Calculated properties

[PBEsol] lithium niobium oxide (LiNbO3) [No. 12]: calculated smallest direct gap = 3.706 eV; vs experimental value: LiNbO3 (R3c): smallest direct gap 3.9 eV (single crystal, 298 K, direct transition)
[PBE] BaSr2TiMoO8 [No. 160]: calculated smallest direct gap = 2.928 eV